Calculated properties

Q: What does DFT (r2SCAN) give for Zr diffusion via vacancies in nickel monoaluminide (NiAl) (space group Pm-3m) (initial configuration Zr on Ni site plus V(Ni), ground-state pair has Zr shifted to the Al site)?
A: The local magnetic moment on Zr in the transition state is 0 Bohr magnetons, the transition-state relaxation volume is 19.2 Å³, the d_min(Zr-Ni) at the TS is 2.39 Å and the d_min(Zr-Al) at the TS is 2.74 Å.